First-principles data

At the r²SCAN level, CsAg3Te2 [No. 12] shows a net magnetic moment μ of 0.00 μB per atom.
At the HSE06 level, double perovskite Ba2CdWO6 [No. 225] shows a net magnetic moment μ of 0.00 μB per atom.
According to r²SCAN, LaGaAlH [No. 156] has a net magnetic moment μ of 0.00 μB per atom.
At the optB86b-vdW level, YAlTe3 [No. 160] shows a net magnetic moment μ of 0.00 μB per atom.
At the HSE06 level, MgZnGe2O6 [No. 146] shows a net magnetic moment μ of 0.00 μB per atom.
According to r²SCAN+rVV10, GaAlAs2 [P-4m2] has a net magnetic moment μ of 0.00 μB per atom.
At the PBEsol level, ScTc3C [No. 221] shows a net magnetic moment μ of 0.24 μB per atom.
At the r²SCAN level, AcPtH2 [No. 187] shows a net magnetic moment μ of 0.00 μB per atom.